formula  symmetry  system  method  remark  result
Sn1 Ta1 Te4  P2/m  -  vdW-DF-cx  -  density of states N(E) averaged over approximately E_F ± 0.2 eV 0.428 states/eV per atom
Li1 Mg1 N1  -  (101) slab, about 12 Å thick, with K for the outermost Li  DFT-PBEsol  doubtful: the gap is so narrow that the bands may be crossed or inverted  computed minimum direct band gap 0.039 eV
molybdenite (MoS₂)  P6₃/mmc  Mo_S[0], 24-atom cell  rev-vdW-DF2  doubtful  cell spin magnetic moment 2.003 Bohr magnetons
O4 Ru1 W1  Cmmm  -  DFT-PBEsol  -  E_f -1.62 eV per atom
In4 S1 Se3  Cm  free-standing 2D crystal, 2 layers  r2SCAN+D3(BJ)  -  cleaving energy 0.25 J m⁻²
K2PtCl6-type Rb₂WCl₆  -  (111) surface plane, 17.0 Å film  DFT-PBEsol  -  average nearest-neighbor distance 2.601 Å; film thickness t from the outermost nuclear positions 14.13 Å; minimum interatomic distance 2.360 Å
Li4Cl3Br  C2/m  (010) surface, 7.3 Å film  DFT-PBEsol  -  ionization potential 6.59 eV
Ir1 Pd3  P2₁/m  (010) surface plane, 5.8 Å film  PW91  -  vacuum work function 5.20 eV
As4 Hf1 Mo1  Cm  (010) surface plane, 8.4 Å film  MACE-MPA-0 (machine-learned potential)  -  surface formation energy 1.29 J m⁻²
Ga1 In3 S1 Se3  P3m1  -  PBE+D3(BJ)  -  computed largest E_g near the Fermi energy 0.513 eV; computed E_LUMO − E_HOMO 0.513 eV
Cl4 H2 Mg3  -  (100) slab, about 7 Å thick (on the ordered crystal's own axes), with Br for the outermost Cl  HSE06@PBE  -  ionization potential 8.09 eV
Al1 Ga1 P1 Sb1  Cm  -  PET-OMAD-S (machine-learned potential)  -  Hill shear modulus 33.26 GPa; E_VRH 84.68 GPa; frequency of the highest optical mode at Γ in the computed cell 428.7 cm-1; formation energy referenced to the Cm phases of GaAlP₂ and GaAlSb₂ 53.17 meV/atom; Voigt-Reuss-Hill Poisson ratio ν_VRH 0.273; H_V (empirical estimate) 5.022 GPa